Relaxed structures from a DFT study of Ba on Al's site in Ga7AlAs8 (F-43m)

They can include metastable forms and reference structures, such as a clean host or a free molecule. Learned potentials proposed many of the starting structures, and made any amorphous part.

A periodic cell (Al3As32BaGa28, charge -1), relaxed in r2SCAN:
64
Lattice="0 11.3396 0 -11.3396 0 0 0 0 11.3396" pbc="T T T"
Al -5.684 0.081 0.018
Ga -8.516 2.803 0.011
Ga -5.677 5.635 0.003
Al -0.025 5.623 0.024
Ga -2.838 8.454 0.014
Ga -0.006 11.308 0.002
As -4.258 9.986 1.337
As -7.11 1.408 1.446
As -1.424 1.389 1.421
As -9.946 4.217 1.405
As -4.276 4.191 1.421
As -7.11 7.041 1.421
As -1.404 7.018 1.4
As -9.938 9.878 1.424
Ga -5.685 8.568 2.716
Ga -11.336 2.801 2.84
Ga -8.504 5.565 2.84
Ga -2.821 5.575 2.817
Ga -0.024 8.456 2.835
Ga -8.533 11.311 2.839
Ga -2.845 11.313 2.841
Ga -5.73 2.824 2.87
As -3.685 7.626 3.673
As -9.928 7.034 4.242
As -9.914 1.409 4.259
As -4.266 1.401 4.258
As -7.074 4.239 4.261
As -1.431 4.186 4.274
As -7.1 9.889 4.258
As -1.341 9.988 4.256
Ga -8.476 2.832 5.622
Al -0.018 0.08 5.68
Ga -2.871 2.806 5.727
Ga -0.01 5.631 5.671
Ba -5.696 6.521 5.726
Ga -8.641 8.569 5.671
Ga -2.723 8.566 5.671
Ga -5.679 11.328 5.675
As -7.092 1.408 7.088
As -1.444 1.403 7.11
As -9.927 4.201 7.077
As -4.258 4.217 7.079
As -1.428 7.04 7.101
As -4.262 9.889 7.094
As -10.025 9.989 7.089
As -7.701 7.638 7.694
Ga -5.631 2.827 8.482
Ga -0.011 2.805 8.513
Ga -2.841 5.556 8.501
Ga 0 8.455 8.517
Ga -8.506 11.312 8.503
Ga -2.842 11.309 8.529
Ga -8.577 5.59 8.571
Ga -5.681 8.573 8.635
As -9.927 1.387 9.923
As -4.263 1.407 9.914
As -7.085 4.202 9.925
As -1.405 4.216 9.945
As -4.247 7.032 9.916
As -1.427 9.877 9.932
As -9.995 7.015 9.987
As -7.095 9.989 10.024
Ga -2.842 2.8 11.332
Ga -8.527 8.455 11.335

A periodic cell (Al7As64BaGa56, atomic moments summing to 0.6 μB), relaxed in r2SCAN:
128
Lattice="-11.3396 0 11.3396 0 11.3396 11.3396 -11.3396 11.3396 0" pbc="T T T"
Ga -0.001 0 0.001
Ga -2.82 2.825 0.02
Ga -8.515 8.52 0.031
As -1.414 1.406 1.436
As -4.253 4.25 1.412
As -7.086 7.082 1.416
As -9.935 9.928 1.438
Ga -8.506 11.341 2.845
Ga -11.33 14.171 2.838
As -4.255 1.413 4.249
As -1.418 4.253 4.249
As -9.92 7.079 4.248
As -4.248 7.084 4.249
As -7.08 9.913 4.247
As -7.081 4.252 4.255
As -12.744 9.93 4.271
As -9.941 12.736 4.26
Ga -2.837 2.835 5.666
Al -5.669 5.675 5.668
Ga -8.502 8.499 5.665
Al -11.344 11.339 5.679
As -7.088 1.418 7.082
As -9.921 4.248 7.082
As -4.255 4.254 7.078
As -12.76 7.089 7.066
As -7.086 7.084 7.086
As -1.421 7.085 7.084
As -15.585 9.913 7.063
As -9.918 9.921 7.078
As -4.252 9.918 7.082
As -12.758 12.762 7.087
As -7.084 12.767 7.059
As -9.902 15.593 7.055
Ga -8.503 5.666 8.504
Ga -11.33 8.495 8.489
Ga -5.669 8.502 8.505
Ga -0.019 8.517 8.501
Ga -14.179 11.341 8.495
Ga -8.489 11.336 8.487
Ga -2.828 11.325 8.502
Ga -17.004 14.174 8.502
Ga -11.331 14.184 8.491
Ga -14.174 17.003 8.505
Ga -14.051 5.641 8.559
Ga -17.016 8.653 8.598
Ga -5.623 14.027 8.581
Ga -8.678 17.034 8.627
As -9.923 1.418 9.921
As -7.082 4.249 9.917
As -15.605 7.065 9.874
As -9.915 7.087 9.921
As -4.252 7.081 9.918
As -12.751 9.919 9.899
As -7.081 9.923 9.923
As -1.425 9.917 9.933
As -15.586 12.758 9.922
As -9.914 12.755 9.897
As -12.749 15.592 9.923
As -7.063 15.606 9.872
As -12.683 4.236 9.996
As -18.445 10.017 10.016
As -4.227 12.666 10.015
As -10.036 18.454 10.038
Ga -8.503 2.835 11.339
Ga -14.176 8.499 11.305
Ga -8.487 8.494 11.336
Ga -11.334 11.339 11.322
Ga -14.174 14.182 11.334
Ga -8.499 14.178 11.309
Ga -17.009 17.007 11.343
Al -11.297 5.678 11.368
Al -5.674 11.286 11.392
Al -17.001 11.397 11.382
Al -11.412 17.004 11.409
Ga -14.183 19.836 11.35
As -12.765 7.084 12.734
As -15.594 9.91 12.726
As -9.919 9.919 12.737
As -12.751 12.751 12.739
As -7.087 12.764 12.739
As -9.911 15.593 12.732
As -9.924 4.243 12.755
As -7.082 7.078 12.763
As -4.254 9.895 12.78
As -18.44 12.758 12.767
As -15.593 15.588 12.755
As -12.793 18.427 12.796
Ga -11.347 8.503 14.149
Ga -14.171 11.318 14.144
Ga -11.322 14.173 14.146
Ga -14.172 5.672 14.167
Ga -16.998 8.502 14.166
Ga -8.505 11.347 14.152
Ga -17.042 14.185 14.157
Ga -5.673 14.172 14.172
Ga -19.82 16.954 14.161
Ga -14.227 17.038 14.204
Ga -8.504 16.999 14.172
Ga -16.96 19.79 14.2
Ga -11.353 19.842 14.187
Ga -14.174 22.659 14.183
As -15.601 12.733 15.545
As -18.401 15.588 15.547
As -9.932 7.062 15.55
As -12.753 9.918 15.575
As -7.073 9.925 15.558
As -9.918 12.756 15.574
As -12.742 15.595 15.552
As -15.635 18.367 15.634
Ga -8.611 8.601 16.902
Ga -14.069 14.06 16.901
Ga -19.819 14.186 16.909
Ga -14.197 19.813 16.931
Ga -11.342 5.677 17.005
Ga -14.17 8.508 17.001
Ga -17 11.337 17
Ga -5.679 11.338 17.007
Al -11.348 11.351 16.974
Ga -8.507 14.171 17.001
Ga -11.341 16.998 17.003
Ba -17.171 17.013 17.939
As -9.988 9.979 18.409
As -12.713 12.703 18.422
As -15.108 15.107 18.78
As -19.038 19.041 18.94
Ga -8.517 11.348 19.835
Ga -11.336 14.167 19.837
Ga -17.009 17.009 22.676

A periodic cell (Al3As32BaGa28, charge -1), relaxed in r2SCAN with forces of up to 0.13 eV/Å left:
64
Lattice="0 11.3396 0 -11.3396 0 0 0 0 11.3396" pbc="T T T"
Al -5.631 0.014 0.053
Al -0.074 5.657 0.077
As -9.926 4.226 1.33
As -7.084 1.403 1.375
As -1.393 1.406 1.397
As -4.218 4.251 1.383
As -7.054 7.093 1.382
As -9.906 9.919 1.405
As -4.229 9.9 1.408
As -1.46 7.081 1.464
Ga -5.628 2.774 2.746
Ga -8.496 5.61 2.717
Ga -8.492 0.001 2.817
Ga -11.306 2.834 2.796
Ga -11.318 8.49 2.822
Ga -5.59 8.454 2.843
Ga -2.8 11.303 2.807
Ga -2.881 5.686 2.885
As -7.124 4.13 4.004
As -9.949 1.38 4.228
As -4.213 1.395 4.217
As -1.38 4.25 4.223
As -9.864 7.047 4.197
As -7.052 9.919 4.212
As -1.402 9.898 4.234
As -4.304 7.016 4.308
Ga -8.47 2.808 5.534
Al -0.049 0.013 5.636
Ga -2.742 2.772 5.633
Ga -11.301 5.673 5.644
Ga -2.839 8.454 5.594
Ga -8.554 8.577 5.619
Ga -5.641 11.335 5.645
Ba -6.34 5.73 6.338
As -7.039 1.45 7.043
As -9.85 4.261 7.038
As -9.974 10.008 7.033
As -1.37 1.403 7.088
As -4.001 4.131 7.126
As -1.379 7.092 7.058
As -4.208 9.918 7.055
As -7.821 7.87 7.824
Ga -8.453 0.001 8.456
Ga -2.814 0.001 8.494
Ga -11.267 2.834 8.468
Ga -5.53 2.808 8.473
Ga -2.715 5.61 8.499
Ga -11.322 8.529 8.478
Ga -5.616 8.576 8.557
Ga -8.656 5.714 8.662
As -9.876 1.401 9.881
As -1.327 4.226 9.93
As -7.033 4.26 9.854
As -4.192 7.049 9.869
As -1.403 9.921 9.911
As -4.222 1.381 9.952
As -7.027 10.009 9.977
As -10.055 7.113 10.059
Ga -11.31 0.003 11.315
Ga -8.463 2.834 11.272
Ga -2.791 2.835 11.31
Ga -5.639 5.673 11.305
Ga -8.472 8.53 11.322
Ga -2.818 8.492 11.323

A periodic cell (Al3As32BaGa28, charge +1), relaxed in HSE06:
64
Lattice="0 11.3396 0 -11.3396 0 0 0 0 11.3396" pbc="T T T"
Al -0.105 5.657 0.009
Ga -8.491 8.485 0.029
Ga -2.766 8.513 0.044
As -10.001 4.222 1.328
As -7.098 1.388 1.379
As -1.394 1.403 1.4
As -4.147 4.289 1.358
As -7.023 7.091 1.417
As -9.889 9.916 1.421
As -4.235 9.919 1.406
As -1.39 7.091 1.481
Ga -5.408 2.71 2.693
Ga -8.535 5.616 2.654
Ga -0.006 2.822 2.829
Ga -8.483 11.312 2.844
Ga -2.774 11.291 2.814
Ga -2.831 5.715 2.898
Ga -11.248 8.474 2.86
Ga -5.541 8.459 2.871
As -7.359 3.689 3.696
As -10.002 1.32 4.229
As -7.023 9.917 4.241
As -1.389 9.861 4.234
As -4.141 1.379 4.269
As -1.384 4.258 4.253
As -9.783 7.044 4.299
As -4.292 6.993 4.342
Ga -8.555 2.665 5.622
Ga -2.825 8.44 5.609
Ga -5.642 0.014 5.654
Al -0.107 0 5.667
Ga -2.824 2.902 5.713
Ga -11.306 5.674 5.663
Ba -6.8 5.685 5.699
Ga -8.548 8.703 5.719
As -9.813 4.291 7.049
As -4.285 4.339 6.997
As -4.139 9.984 7.035
As -7.033 1.431 7.082
As -1.39 1.483 7.092
As -1.386 7.082 7.075
As -10.017 10.02 7.112
As -7.392 7.687 7.696
Ga -2.815 5.612 8.435
Ga -8.492 0.037 8.476
Ga -2.771 0.047 8.513
Ga -11.252 2.853 8.483
Ga -5.546 2.872 8.459
Ga -0.011 8.506 8.512
Ga -5.371 8.617 8.6
Ga -8.566 5.713 8.691
As -9.887 1.419 9.918
As -4.243 1.404 9.922
As -1.389 4.234 9.861
As -7.032 4.251 9.904
As -7.114 9.92 9.911
As -1.394 9.935 9.932
As -10.016 7.106 10.027
As -4.131 7.052 9.961
Ga -2.779 2.816 11.29
Ga -8.484 2.853 11.304
Ga -5.641 5.673 11.324
Ga -11.305 11.338 11.337
Al -5.635 11.318 11.324

A periodic cell (Al3As32BaGa28, charge -1), relaxed in HSE06 with forces of up to 0.11 eV/Å left:
64
Lattice="0 11.3396 0 -11.3396 0 0 0 0 11.3396" pbc="T T T"
Ga -11.309 0.026 0
Ga -2.811 2.847 0.001
Ga -8.454 2.882 0.007
Ga -5.642 5.693 0.005
Ga -8.489 8.524 0.001
Ga -2.803 8.533 0.03
As -7.022 1.365 1.335
As -9.97 4.314 1.335
As -1.397 1.434 1.422
As -4.207 4.286 1.422
As -7.05 7.129 1.422
As -1.402 7.111 1.441
As -9.902 9.938 1.423
As -4.225 9.934 1.442
Ga -8.469 0.025 2.813
Ga -5.615 2.787 2.767
Ga -11.311 2.866 2.813
Ga -8.548 5.722 2.767
Ga -2.815 0.022 2.851
Ga -2.842 5.75 2.884
Ga -11.313 8.52 2.852
Ga -5.585 8.493 2.884
As -7.829 3.507 3.472
As -10.056 1.28 4.229
As -1.38 4.283 4.242
As -7.052 9.956 4.241
As -4.196 1.471 4.292
As -4.309 7.026 4.33
As -9.863 7.141 4.293
As -1.46 9.876 4.258
Ga -8.661 2.675 5.633
Ba -6.34 5 5.594
Ga -5.644 0.034 5.666
Ga -2.718 2.844 5.724
Ga -11.301 5.692 5.665
Ga -2.881 8.454 5.652
Ga -8.491 8.619 5.724
Al -0.075 11.261 5.684
As -1.331 1.411 7.111
As -7.034 1.488 7.082
As -9.849 4.302 7.082
As -1.377 7.118 7.086
As -9.925 10.005 7.111
As -4.217 9.958 7.085
As -4.012 4.213 7.202
As -7.123 7.323 7.202
Ga -2.794 0.029 8.506
Ga -8.466 0.066 8.506
Ga -11.269 2.87 8.506
Ga -5.531 2.865 8.537
Ga -8.472 5.804 8.537
Ga -11.307 8.542 8.506
Ga -2.744 5.707 8.558
Ga -5.629 8.591 8.558
As -9.876 1.46 9.941
As -7.043 4.293 9.894
As -1.373 4.253 9.932
As -4.215 7.121 9.94
As -1.391 9.945 9.933
As -7.082 9.963 9.933
As -4.222 1.386 9.963
As -9.95 7.113 9.963
Al -0.052 5.703 11.328
Al -5.632 11.284 11.328

A periodic cell (Al3As32BaGa28, net moment 1 μB), relaxed in HSE06 with forces of up to 0.20 eV/Å left:
64
Lattice="0 11.3396 0 -11.3396 0 0 0 0 11.3396" pbc="T T T"
Al -0.086 5.663 0.016
Ga -8.469 8.509 0
Ga -2.789 8.506 0.018
Al -5.634 11.329 0.004
As -9.975 4.239 1.329
As -7.054 1.385 1.371
As -1.392 1.411 1.406
As -4.176 4.274 1.381
As -7.027 7.102 1.406
As -9.886 9.922 1.413
As -4.224 9.926 1.404
As -1.403 7.093 1.46
Ga -5.506 2.742 2.728
Ga -8.541 5.657 2.681
Ga -11.322 2.831 2.823
Ga -11.276 8.492 2.84
Ga -8.468 11.335 2.827
Ga -2.788 11.311 2.822
Ga -2.834 5.714 2.879
Ga -5.547 8.472 2.857
As -7.463 3.723 3.712
As -9.998 1.317 4.233
As -1.387 4.254 4.24
As -7.025 9.924 4.23
As -1.398 9.878 4.239
As -4.166 1.405 4.264
As -4.267 7.021 4.315
As -9.833 7.059 4.271
Ga -8.573 2.681 5.635
Ga -2.829 8.456 5.617
Ga -5.636 0.011 5.655
Ga -2.798 2.87 5.705
Ga -11.319 5.671 5.659
Ga -8.548 8.655 5.671
Al -0.084 11.325 5.671
Ba -6.625 5.629 5.78
As -4.205 4.295 7.039
As -7.032 1.436 7.082
As -1.384 1.449 7.092
As -9.85 4.273 7.058
As -1.385 7.09 7.077
As -9.979 10.006 7.094
As -4.178 9.951 7.052
As -7.519 7.661 7.658
Ga -8.463 0.015 8.492
Ga -2.791 0.024 8.505
Ga -11.27 2.838 8.494
Ga -5.537 2.858 8.472
Ga -2.794 5.625 8.463
Ga -11.327 8.511 8.503
Ga -5.506 8.595 8.579
Ga -8.589 5.69 8.665
As -9.876 1.418 9.917
As -4.231 1.396 9.934
As -1.379 4.24 9.887
As -7.03 4.252 9.896
As -4.169 7.064 9.925
As -1.394 9.929 9.925
As -7.051 9.959 9.945
As -10.007 7.104 10.024
Ga -11.306 0.002 11.333
Ga -8.461 2.844 11.318
Ga -2.789 2.825 11.304
Ga -5.634 5.675 11.323

A periodic cell (Al3As32BaGa28, charge +1), relaxed in DD-RSH-CAM:
64
Lattice="0 11.3396 0 -11.3396 0 0 0 0 11.3396" pbc="T T T"
Al -0.11 5.655 0.012
Ga -8.488 8.485 0.029
Ga -2.766 8.512 0.045
As -10.003 4.222 1.325
As -7.095 1.384 1.373
As -1.395 1.403 1.4
As -4.145 4.293 1.356
As -7.02 7.095 1.42
As -9.888 9.916 1.421
As -4.239 9.92 1.405
As -1.388 7.091 1.485
Ga -5.403 2.705 2.687
Ga -8.534 5.619 2.651
Ga -0.007 2.823 2.831
Ga -8.48 11.311 2.845
Ga -2.774 11.291 2.815
Ga -2.836 5.716 2.903
Ga -11.238 8.469 2.865
Ga -5.536 8.453 2.877
As -7.365 3.68 3.688
As -10.006 1.315 4.23
As -7.02 9.913 4.239
As -1.387 9.858 4.234
As -4.139 1.379 4.272
As -1.384 4.26 4.254
As -9.77 7.039 4.304
As -4.306 6.976 4.36
Ga -8.557 2.663 5.624
Ga -2.829 8.435 5.608
Ga -5.644 0.014 5.654
Al -0.113 -0.001 5.666
Ga -2.828 2.907 5.713
Ga -11.304 5.675 5.663
Ba -6.821 5.684 5.697
Ga -8.548 8.706 5.719
As -9.804 4.296 7.046
As -4.298 4.356 6.98
As -4.136 9.986 7.03
As -7.03 1.435 7.085
As -1.387 1.487 7.09
As -1.387 7.081 7.074
As -10.022 10.025 7.111
As -7.395 7.692 7.701
Ga -2.819 5.611 8.431
Ga -8.489 0.037 8.475
Ga -2.77 0.049 8.513
Ga -11.243 2.856 8.48
Ga -5.541 2.877 8.454
Ga -0.012 8.505 8.512
Ga -5.366 8.623 8.604
Ga -8.568 5.713 8.694
As -9.885 1.418 9.919
As -4.248 1.403 9.924
As -7.029 4.249 9.899
As -1.386 4.236 9.857
As -7.108 9.925 9.915
As -1.395 9.935 9.932
As -4.129 7.048 9.961
As -10.023 7.105 10.033
Ga -2.779 2.816 11.289
Ga -8.481 2.854 11.303
Ga -5.642 5.674 11.323
Ga -11.304 11.338 11.337
Al -5.633 11.317 11.325

A periodic cell (Al3As32BaGa28, charge -1), relaxed in DD-RSH-CAM:
64
Lattice="0 11.3396 0 -11.3396 0 0 0 0 11.3396" pbc="T T T"
Ga -11.307 0.028 0
Ga -2.813 2.848 0.003
Ga -8.451 2.885 0.014
Ga -5.644 5.692 0.004
Ga -8.489 8.523 0.002
Ga -2.803 8.533 0.032
As -7.015 1.361 1.329
As -9.975 4.32 1.329
As -1.396 1.434 1.423
As -4.207 4.289 1.424
As -7.046 7.129 1.423
As -1.401 7.109 1.443
As -9.901 9.939 1.424
As -4.227 9.935 1.443
Ga -8.468 0.028 2.812
Ga -5.615 2.788 2.765
Ga -11.308 2.868 2.812
Ga -8.547 5.721 2.765
Ga -2.817 0.026 2.854
Ga -2.845 5.752 2.889
Ga -11.309 8.518 2.854
Ga -5.583 8.489 2.889
As -7.839 3.497 3.461
As -10.067 1.269 4.229
As -1.378 4.285 4.239
As -7.05 9.958 4.238
As -4.198 1.477 4.295
As -4.325 7.01 4.345
As -9.857 7.138 4.295
As -1.464 9.872 4.259
Ga -8.668 2.668 5.63
Ba -6.351 4.989 5.6
Ga -5.645 0.036 5.665
Ga -2.713 2.844 5.722
Ga -11.299 5.691 5.664
Ga -2.887 8.448 5.652
Ga -8.491 8.624 5.722
Al -0.082 11.254 5.684
As -1.325 1.41 7.111
As -7.031 1.498 7.08
As -9.839 4.305 7.079
As -1.375 7.119 7.083
As -9.926 10.011 7.11
As -4.216 9.96 7.083
As -4.009 4.217 7.198
As -7.119 7.327 7.199
Ga -2.793 0.029 8.505
Ga -8.463 0.073 8.504
Ga -11.262 2.873 8.503
Ga -5.528 2.867 8.537
Ga -8.469 5.807 8.537
Ga -11.306 8.543 8.505
Ga -2.742 5.712 8.56
Ga -5.624 8.594 8.559
As -9.872 1.463 9.944
As -7.044 4.292 9.89
As -1.371 4.253 9.931
As -4.215 7.121 9.942
As -1.391 9.945 9.934
As -7.083 9.964 9.932
As -4.225 1.383 9.967
As -9.954 7.11 9.966
Al -0.058 5.704 11.326
Al -5.631 11.279 11.326

A periodic cell (Al3As32BaGa28, net moment 1 μB), relaxed in DD-RSH-CAM with forces of up to 0.21 eV/Å left:
64
Lattice="0 11.3396 0 -11.3396 0 0 0 0 11.3396" pbc="T T T"
Al -0.093 5.662 0.018
Ga -2.789 8.505 0.018
Al -5.632 11.329 0.005
As -9.979 4.241 1.323
As -7.05 1.383 1.368
As -1.392 1.411 1.405
As -4.174 4.278 1.38
As -7.024 7.104 1.408
As -9.884 9.922 1.413
As -4.225 9.926 1.403
As -1.403 7.094 1.463
Ga -5.5 2.74 2.725
Ga -8.541 5.658 2.677
Ga -11.322 2.832 2.823
Ga -11.268 8.489 2.843
Ga -8.467 11.335 2.828
Ga -2.788 11.312 2.823
Ga -2.838 5.715 2.883
Ga -5.543 8.468 2.861
As -7.466 3.718 3.706
As -10.005 1.31 4.234
As -1.386 4.256 4.24
As -7.023 9.922 4.228
As -1.397 9.874 4.239
As -4.165 1.405 4.267
As -4.28 7.006 4.33
As -9.823 7.055 4.275
Ga -8.576 2.677 5.634
Ga -2.832 8.451 5.616
Ga -5.638 0.011 5.656
Ga -2.799 2.872 5.703
Ga -11.317 5.672 5.659
Ga -8.549 8.659 5.671
Al -0.092 11.324 5.672
Ba -6.639 5.627 5.783
As -4.211 4.307 7.027
As -4.176 9.952 7.049
As -7.03 1.44 7.083
As -1.382 1.452 7.092
As -9.842 4.277 7.054
As -1.384 7.091 7.076
As -9.984 10.013 7.093
As -7.524 7.668 7.664
Ga -8.46 0.016 8.49
Ga -2.791 0.024 8.505
Ga -11.263 2.841 8.492
Ga -5.533 2.862 8.468
Ga -2.795 5.626 8.46
Ga -11.326 8.511 8.503
Ga -5.501 8.597 8.581
Ga -8.592 5.691 8.669
As -9.873 1.417 9.918
As -4.234 1.394 9.936
As -1.377 4.241 9.884
As -7.027 4.251 9.891
As -4.168 7.061 9.924
As -1.394 9.929 9.925
As -7.046 9.963 9.948
As -10.014 7.102 10.032
Ga -11.305 0.002 11.333
Ga -8.459 2.845 11.317
Ga -2.789 2.826 11.304
Ga -5.636 5.675 11.322
Ga -8.467 8.508 11.338

A periodic cell (Al3As32BaGa28, charge -1), relaxed in HSE06 with forces of up to 0.14 eV/Å left:
64
Lattice="0 11.3396 0 -11.3396 0 0 0 0 11.3396" pbc="T T T"
Al -5.634 0.014 0.052
Al -0.072 5.654 0.075
As -9.924 4.23 1.335
As -7.08 1.406 1.379
As -1.396 1.41 1.401
As -4.209 4.25 1.387
As -7.051 7.094 1.385
As -9.903 9.922 1.407
As -4.231 9.903 1.403
As -1.456 7.075 1.461
Ga -5.626 2.781 2.749
Ga -8.492 5.614 2.724
Ga -11.305 2.833 2.798
Ga -11.319 8.492 2.817
Ga -5.579 8.452 2.844
Ga -8.484 11.337 2.818
Ga -2.8 11.303 2.805
Ga -2.885 5.696 2.888
As -7.123 4.132 4.014
As -9.949 1.375 4.224
As -4.206 1.399 4.212
As -1.384 4.251 4.213
As -9.869 7.052 4.196
As -7.042 9.913 4.211
As -1.398 9.903 4.235
As -4.317 7.006 4.322
Ga -8.474 2.801 5.535
Al -0.049 0.014 5.638
Ga -2.746 2.783 5.631
Ga -11.309 5.673 5.639
Ga -2.84 8.453 5.583
Ga -8.553 8.579 5.616
Ga -5.637 11.337 5.641
Ba -6.321 5.751 6.325
As -7.04 1.445 7.043
As -9.857 4.257 7.034
As -4.206 9.914 7.046
As -9.974 10.005 7.033
As -1.375 1.406 7.083
As -4.014 4.136 7.126
As -1.381 7.095 7.054
As -7.829 7.872 7.834
Ga -11.274 2.831 8.471
Ga -5.532 2.802 8.476
Ga -2.72 5.614 8.495
Ga -11.317 8.525 8.477
Ga -8.456 11.337 8.46
Ga -2.815 11.338 8.489
Ga -5.612 8.579 8.557
Ga -8.656 5.7 8.66
As -9.882 1.398 9.885
As -1.332 4.23 9.928
As -7.03 4.258 9.861
As -4.19 7.052 9.872
As -1.404 9.922 9.907
As -4.221 1.376 9.953
As -7.029 10.006 9.977
As -10.05 7.108 10.055
Ga -11.316 0 11.319
Ga -8.467 2.831 11.277
Ga -2.794 2.832 11.309
Ga -5.634 5.674 11.312
Ga -8.472 8.525 11.32
Ga -2.813 8.492 11.324

A periodic cell (Al3As32BaGa28, charge -1), relaxed in DD-RSH-CAM with forces of up to 0.12 eV/Å left:
64
Lattice="0 11.3396 0 -11.3396 0 0 0 0 11.3396" pbc="T T T"
Al -5.634 0.014 0.058
Al -0.079 5.654 0.083
As -9.923 4.235 1.329
As -7.076 1.408 1.379
As -1.397 1.411 1.401
As -4.206 4.251 1.383
As -7.049 7.097 1.381
As -9.902 9.922 1.405
As -4.237 9.901 1.403
As -1.462 7.071 1.467
Ga -8.487 5.615 2.723
Ga -8.486 0 2.818
Ga -11.3 2.834 2.795
Ga -5.621 2.784 2.75
Ga -11.319 8.493 2.817
Ga -2.799 11.298 2.803
Ga -2.894 5.694 2.897
Ga -5.579 8.444 2.85
As -7.108 4.145 4.025
As -9.954 1.372 4.23
As -4.204 1.398 4.209
As -1.381 4.252 4.209
As -9.865 7.049 4.192
As -7.041 9.915 4.208
As -1.398 9.9 4.241
As -4.338 6.986 4.343
Ga -8.47 2.803 5.532
Al -0.053 0.014 5.638
Ga -2.747 2.786 5.626
Ga -11.308 5.674 5.638
Ga -2.847 8.445 5.583
Ga -8.548 8.574 5.612
Ga -5.635 11.337 5.639
Ba -6.344 5.747 6.349
As -7.037 1.446 7.041
As -9.853 4.258 7.031
As -4.203 9.915 7.045
As -9.973 10.008 7.023
As -1.375 1.407 7.079
As -4.024 4.149 7.111
As -1.377 7.098 7.054
As -7.837 7.876 7.841
Ga -2.815 0.001 8.491
Ga -11.271 2.831 8.468
Ga -5.529 2.804 8.473
Ga -2.719 5.614 8.49
Ga -11.311 8.528 8.475
Ga -8.452 11.331 8.456
Ga -5.607 8.574 8.551
Ga -8.666 5.699 8.67
As -9.88 1.395 9.882
As -1.326 4.235 9.928
As -7.026 4.259 9.857
As -4.186 7.049 9.869
As -1.403 9.922 9.906
As -4.228 1.373 9.958
As -7.018 10.008 9.976
As -10.061 7.107 10.066
Ga -11.316 0.002 11.319
Ga -8.465 2.831 11.273
Ga -2.791 2.833 11.304
Ga -5.632 5.675 11.311
Ga -8.47 8.528 11.315
Ga -2.813 8.492 11.323
